First-principles data

[r²SCAN + SOC] 3R-CuInO2 (remark: The undoped crystal's own electrons and holes change the coefficient by 10 μV/K or more up to 10¹⁹ per cm³ at 600 K and up to 10²⁰ at 900 K, and the second set's often at heavier doping and lower temperature too. Those values, of which some even have their sign reversed, hang on the gap, and on giving electrons and holes the same relaxation time. r2SCAN usually makes a gap too narrow. HSE06 gives these bands a gap of 1.68 eV): undoped conductivity over relaxation time (a, 600 K) = 0.028 ×10¹⁸ per Ω m s, undoped conductivity over relaxation time (a, 900 K) = 0.40 ×10¹⁸ per Ω m s, undoped conductivity over relaxation time (c, 600 K) = 0.019 ×10¹⁸ per Ω m s, undoped conductivity over relaxation time (c, 900 K) = 0.27 ×10¹⁸ per Ω m s
[HSE06 + SOC] ScInSe2 (R3m, rhombohedral): undoped conductivity over relaxation time (a, 300 K) = 0.0013 ×10¹⁸ per Ω m s, undoped conductivity over relaxation time (a, 600 K) = 0.12 ×10¹⁸ per Ω m s, undoped conductivity over relaxation time (a, 900 K) = 0.72 ×10¹⁸ per Ω m s, undoped conductivity over relaxation time (c, 300 K) = 0.0035 ×10¹⁸ per Ω m s, undoped conductivity over relaxation time (c, 600 K) = 0.31 ×10¹⁸ per Ω m s, undoped conductivity over relaxation time (c, 900 K) = 1.8 ×10¹⁸ per Ω m s
[r²SCAN + SOC] YCuHfS4 (Imma, orthorhombic) (remark: The undoped crystal's own electrons and holes change the coefficient by 10 μV/K or more up to 10¹⁹ per cm³ at 600 K and up to 10²⁰ at 900 K, and the second set's often at heavier doping and lower temperature too. Those values, of which some even have their sign reversed, hang on the gap, and on giving electrons and holes the same relaxation time. r2SCAN usually makes a gap too narrow. HSE06 gives these bands a gap of 0.99 eV): undoped conductivity over relaxation time (300 K) = 0.0060 ×10¹⁸ per Ω m s, undoped conductivity over relaxation time (600 K) = 0.22 ×10¹⁸ per Ω m s, undoped conductivity over relaxation time (900 K) = 0.98 ×10¹⁸ per Ω m s
[r²SCAN + SOC] Sn2TeS6 (P-31m, trigonal) (remark: The undoped crystal's own electrons and holes change the coefficient by 10 μV/K or more up to 10¹⁸ per cm³ at 900 K, and the second set's often at heavier doping and lower temperature too. Those values hang on the gap, and on giving electrons and holes the same relaxation time. r2SCAN usually makes a gap too narrow. HSE06 gives these bands a gap of 1.36 eV): undoped conductivity over relaxation time (600 K) = 0.00079 ×10¹⁸ per Ω m s, undoped conductivity over relaxation time (900 K) = 0.034 ×10¹⁸ per Ω m s